Formula & Symmetry & Case & Method & Remark & Result \\
\hline
hydrogenated a-C containing 36 atom % H (C₉₆H₅₄ supercell) & - & reaction C=C + HBr → C(Br)-CH of one molecule with one C=C bond, at one 1.34 Å bond picked as typical, with the attacked C bonded to 1 H and 2 C, and the double bond's other C to 3 C at angles of 113° and 127° to the bond & PBE0-D3(BJ) on r2SCAN+rVV10 geometries & not checked against measurements; the glass is a bond-switching model & energy of the molecule beside the bond before it reacts (relative to the free gas and the empty glass) -0.13 eV \\
zircon-type ZrSiO₄ & - & N interstitial & DFT-HSE06 & this charge state isn't settled & distance from the N atom to its nearest neighbour, O (charge +5) 1.19 Å; distance from the N atom to its nearest neighbour, O (charge +3) 1.24 Å; distance from the N atom to its nearest neighbour, O (charge 0) 1.35 Å; distance from the N atom to its nearest neighbour, O (charge -1) 1.47 Å \\
TiN(111), with a full layer of NH in the places of the next N & - & reaction N-H* + ZrCp(NMe2)3 → N-Zr(C5H5)(NMe2)2* + HNMe2 (first ligand exchange), in-plane supercell area 0.93 nm² & RPBE//r2SCAN+rVV10 & r2SCAN+rVV10 missed its lab check on barriers; a lower path may exist; crowded by its periodic images; includes a rearrangement after desorption & overall barrier (largest rise from any state to a later one, desorption included) 3.41 eV \\
amorphous oxide of In and Zn in the atomic ratio 1:1 & - & O atom (bonded to 3 In and 1 Zn; 2.76 Å from the defect) at an O vacancy (charge +2; the missing O was bonded to 2 In and 2 Zn; nearest metals In at 2.2 Å, Zn at 2.3 Å, Zn at 2.5 Å, In at 2.7 Å and Zn at 2.9 Å) & LAK on r2SCAN geometries & such values missed their lab check; a learned potential made the glass; includes a lasting rearrangement of the glass & quadrupole coupling C_Q of ¹⁷O -3.78 MHz \\
acid hydrolysis of the Si–F bond in Si(OH)₃-F by aqueous H₃O⁺ & - & 1 further explicit water, etchant at 1 mol/L, associative path & LC-ωPBE-D3(BJ)/SMD//B3LYP-D4 & this method missed its lab check; with so few waters the separated reactants lie too high, so the etchant seems too reactive & Gibbs energy of the reactant complex relative to the separated reactants (25 °C) 29.8 kJ/mol; Gibbs energy of the first transition state relative to the separated reactants (Si-O forms, 25 °C) 66.1 kJ/mol; Gibbs energy of the intermediate relative to the separated reactants (adduct, 25 °C) 59.5 kJ/mol; Gibbs energy of the second transition state relative to the separated reactants (Si-F breaks and H transfer, 25 °C) 114.3 kJ/mol; Gibbs energy of the product complex relative to the separated reactants (25 °C) 73.3 kJ/mol \\
CoSi₂(111) without adsorbates, its outer trilayer consisting of one Co plane between two Si planes & - & surface Si atom (bonded to 3 Co and Si, and to Ni of the adsorbate; 0.1 Å above the adsorbate-free surface's top heavy atom) beside intact adsorbed NiCp2, θ = 0.91 nm⁻² & r2SCAN ΔSCF on r2SCAN+rVV10 geometries & its lab check passed, but had no case like this; partly dissociated, with a bond stretched by over 18% & core-level Si 2p3/2 binding energy (from the Fermi level, calibrated to one measured line) 98.86 eV; core-level Si 2p3/2 binding-energy shift (relative to the substrate's own line) -0.53 eV; initial-state part of the Si 2p3/2 shift (relative to the substrate's own line) -0.38 eV; final-state (screening) part of the Si 2p3/2 shift (relative to the substrate's own line) -0.15 eV \\
the gas-phase reaction Mo(MeCp)(CO)(NO) + SiF(OH)(OSiH3)2 → MoH(OSiF(OSiH3)2)(MeCp)(CO)(NO) & - & second reactant: a molecular model of a silanol beside a fluoride; surface modeled: silica & transition-state theory with Eckart tunneling on PW6B95-D3(BJ)//ωB97X-D3(BJ) & not checked against measurements; overstated, as the saddle lies below the reactants & log10 of the rate constant in cm³ molecule⁻¹ s⁻¹ (100 °C, high-pressure limit) -13.4; log10 of the rate constant in cm³ molecule⁻¹ s⁻¹ (200 °C, high-pressure limit) -14.3; log10 of the rate constant in cm³ molecule⁻¹ s⁻¹ (300 °C, high-pressure limit) -14.9; log10 of the rate constant in cm³ molecule⁻¹ s⁻¹ (400 °C, high-pressure limit) -15.3 \\
3C-gallium phosphide & - & Sc incorporated on the Ga sublattice, Δμ_i = 0 for all elements, relative to the elemental phases & rev-vdW-DF2 with HSE06 band edges & not checked against measurements & formation energy with Fermi level in mid gap -0.41 eV; most stable charge with Fermi level in mid gap 0.00 e \\
non-crystalline In–Ga–Zn oxide with [In]:[Ga]:[Zn] = 2:1:3 & - & Zn atom (neighbours O at 1.90, 1.98, 1.99 and 2.04 Å; nearest metal Zn at 2.82 Å; 2.39 Å from the defect) at an O vacancy (charge +2; the missing O was bonded to 2 In and 1 Zn; nearest metals Zn at 2.4 Å, Zn at 2.6 Å, In at 2.7 Å, In at 3.0 Å and In at 3.1 Å) & HSE06 on r2SCAN geometries & such values missed their lab check; a learned potential made the glass & quadrupole coupling C_Q of ⁶⁷Zn -22.3 MHz; field-gradient asymmetry η 0.15 \\
Si₂H₆* → 2SiH₃* step on Si-terminated Mo₃Si(110) + 8.9 Si/nm² & - & slab cell with a surface area of 1.35 nm² & harmonic transition-state theory on optB88-vdW//rev-vdW-DF2 & the same calculation in rev-vdW-DF2 missed its lab check on clean surfaces' barriers & log10 of the forward rate constant in s⁻¹ (200 °C) 2.3; log10 of the forward rate constant in s⁻¹ (300 °C) 3.8; log10 of the forward rate constant in s⁻¹ (400 °C) 5.0; log10 of the backward rate constant in s⁻¹ (300 °C, per site at unit coverages) -4.8; log10 of the reaction probability per collision from the gas (300 °C) -6.5 \\
perovskite-type BiScO₃ & - & fully relaxed, R3c, pseudocubic setting, a ≤ b ≤ c & r2SCAN+rVV10 & this method missed its lab check; the cell is polar, so this may be a frozen ferroelectric's response & soft-mode share of the ionic permittivity along a 0.30; soft-mode share of the ionic permittivity along b 0.30 \\
barium titanate & P4mm, No. 99 & tetragonal perovskite, uniaxial tension along [111], other stresses relaxed & HSE06 on r2SCAN geometries & the same calculation in r2SCAN missed its lab check; in r2SCAN the structure is unstable, or nearly so, even before it's strained; the structure may change to another form before the highest stress; earlier instabilities weren't tested & ideal tensile strength (estimated at r2SCAN's peak strain) 11.2 GPa \\
the reaction SiCl4* → SiCl3* + Cl* on Si-terminated tetragonal WSi2(112) precovered with 8.0 Cl per nm² & - & 1.24 nm² cell & r2SCAN+rVV10//rev-vdW-DF2 & the same calculation in rev-vdW-DF2 missed its lab check on clean surfaces' barriers; the layer has a lower arrangement that the search missed; the barrier may be too high, as the path starts above the reactants' lowest state; the surface itself rearranges; the layer rearranges into a higher form than its reference, and a lower one may exist; may include a further rebuilding of the surface; the clean surface's value is doubtful; it binds differently on the clean surface & energy of the transition state less that on the clean surface, both relative to the gas 2.73 eV \\
β-gallium oxide & - & Be incorporated on the Ga sublattice, charge +1, spin 1, on the Ga site with 4 O at a mean 1.84 Å, about C1 symmetry, nucleus: O with 3 Ga at 1.87 to 1.99 Å, 4.65 Å from the atom with the most spin & DFT-HSE06 & a lower, rearranged state exists & principal ¹⁷O hyperfine value (smallest in size) -5.53 MHz; principal ¹⁷O hyperfine value (middle in size) -5.59 MHz; principal ¹⁷O hyperfine value (largest in size) -59.6 MHz; core-polarization part of the isotropic ¹⁷O hyperfine coupling 15.3 MHz \\
germanium nitride & P6₃/m, No. 176 & β-Si₃N₄ type, pure shear stress on the (011̄0) plane in the [0001] direction & DFT-r2SCAN & not checked against measurements & engineering shear strain at the peak stress 21 % \\
CH₃CHC adsorbate on Al/Cu-terminated η2-CuAl(001) slab (axes b < c < a) & - & - & rev-vdW-DF2 & - & net Bader charge on the adsorbate -1.33 e; work function change on adsorption (one adsorbate per 1.23 nm²) 0.03 eV; highest harmonic wavenumber of the adsorbate 2989 cm-1 \\